First-principles data

## HfMnGe (No. 189), (10-10) face, film 22.6 angstroms in thickness
r2SCAN meta-GGA results
density of states within about 0.2 eV of the Fermi level: 0.447 states/eV per atom
spin polarisation near the Fermi level: 17.99 %
largest spin moment on one atom: 3.363 μB

## Y2C, (11-20) film, about 7 Å thick
DFT (PBE) results
density of states within about 0.2 eV of the Fermi level: 0.884 states/eV per atom